excess Mn atom in non-crystalline Si$_3$N$_4$, lowest-energy site per supercell, averaged over supercells by DFT (r2SCAN) (remark: not checked against measurements; a learned potential made the glass; the guest binds to a flaw of the glass in some cells; charge or spin leaves the guest in some cells; inside a band) => (2+/3+) thermodynamic transition level above the valence band edge -0.33 eV